According to LDA+U, the francium manganese bromide FrMnBr3 [#194] (remark: not the ground state) has a largest local spin magnetic moment μ_spin of 4.568 Bohr magnetons.
According to PBEsol+D3(BJ), Mg2SeI2 [#164] has a calculated band gap Eg of 2.47 eV.
At the DFT-PBEsol level, the (110) surface of CrTaC2 [P4/mmm] (10.8 Å film) (remark: doubtful) shows a density of states N(E) averaged over approximately EF ± 0.2 eV of 0.699 states/eV per atom, a spin polarization near the Fermi level of -3.22 % and a largest local spin magnetic moment μ_spin of 1.853 Bohr magnetons.
According to DFT-PBEsol, the (010) face of Ca-Pt-Pd-Ga compound CaPtPdGa5 [#44] (11.0 Å slab) has a density of states N(E) averaged over approximately EF ± 0.2 eV of 0.444 states/eV per atom.
At the DFT-PBEsol level, Gd-site Sc (site 1 of 3) in monoclinic Gd2O3 [#12] (16.7% Sc substitution) shows a net magnetic moment of the simulation cell (spin only) of 35 Bohr magnetons and a largest local spin magnetic moment μ_spin of 6.850 Bohr magnetons.
At the DFT-HSE06 level, YSc7N8 [Pmmm] shows a calculated widest DOS gap near the Fermi level EF of 0.902 eV and a calculated E_LUMO − E_HOMO of 0.902 eV.
According to mBEEF, a neutral Pd-site vacancy (next to 9 Pd and 3 Ti) in Ti-Pd compound Ti2Pd5 [#2] (28-atom simulation cell) has a density of states N(E) averaged over approximately EF ± 0.4 eV of 0.680 states/eV per atom.
According to optPBE-vdW, the (10-10) face of Co-Pt-Cu compound CoPtCu4 [#164] (9.0 Å slab) has a density of states N(E) averaged over approximately EF ± 0.2 eV of 0.697 states/eV per atom, a spin polarization near the Fermi level of -39.18 % and a largest local spin magnetic moment μ_spin of 1.608 Bohr magnetons.
At the N12 level, Sn3Si2 [Imm2] (remark: doubtful: it includes the strain energy of another functional's geometry) shows a formation energy of 0.15 eV per atom.
According to PET-OMat-S (machine-learned potential), Pb substituting for Ir in Sc6IrTe2 [P31m] (1 in 6) has an energy of substitution of 1.84 eV.
According to DFT-r2SCAN, the (110) surface of Zr2VN2 [C2/m] (16.4 Å film) has an E_vac − EF of 2.87 eV.
According to HISS, the (110) face of LiC2HO2 [#2] (8.9 Å slab) has an E_vac − E_CBM of 3.03 eV.